| formula | case | functional | remark | result |
|---|---|---|---|---|
| W-for-Hf substitution with an adjacent S vacancy in isolated monolayer 1T-HfS<sub>2</sub> | - | r2SCAN+rVV10 | depends on the cell's size; not checked against measurements | binding energy (positive if they attract) (between neutral defects) 0.79 eV |
| amorphous mixed oxide of indium, gallium and zinc in the atomic proportions 1:1:4 | H atom (neighbours Zn at 1.75 Å (which has 2 O), In at 1.88 Å (5 O); nearest O at 2.55 and 2.62 Å) at an O vacancy holding one H (charge -1; as H on metal; the missing O was bonded to 1 In and 2 Zn; nearest metals Zn at 1.6 Å, Zn at 1.8 Å, In at 1.8 Å, In at 2.8 Å and Zn at 2.8 Å) | LAK on r2SCAN geometries | such values missed their lab check, which had only other elements; a learned potential made the glass; metals trap two of the electrons, and in HSE06 such forms are almost never as stable as charge +1 | quadrupole coupling C_Q of ²H 0.045 MHz; field-gradient asymmetry η 0.58 |
| regular Si–Si linkage near the (001) Si/SiO<sub>2</sub> interface (model #3) | 1.6 Å into the Si from interface 1, total charge 0, reaction: Si-Si + HCl → Si-Cl + H-Si | r2SCAN+rVV10 | one path at one site in one model; not checked against measurements | reaction energy (final less initial state) 0.48 eV |
| cubic In<sub>2</sub>O<sub>3</sub> | substitutional Hg impurity at the In site, charge 0, spin 1/2, on the In site with 6 O at a mean 2.19 Å, about C2 symmetry, nucleus: O with 1 Hg at 2.13 Å and 3 In at 2.19 to 2.23 Å, with the most spin, mean of 2 alike | PBEsol on HSE06 geometries | - | isotropic ¹⁷O hyperfine coupling a -32.4 MHz; axial ¹⁷O hyperfine coupling b (A∥ = a + 2b) -29.2 MHz; quadrupole coupling eQVzz/h of ¹⁷O -4.79 MHz; net spin on the atom (in its Voronoi cell) 0.182 electrons |